tetragonal K2CoPdF6 (P4/mbm); r2SCAN linear response; magnon band width W_mag (linear-response method): 249 meV; θCW (linear response): -413 K; spin-wave velocity vsw from linear-response theory: 35.4 km s⁻¹; mean-field Néel temperature T_N from linear-response theory: 664 K
orthorhombic CdMn2O3 (Cmc2_1); r2SCAN+U; magnetization M: 0.00 μ_B/atom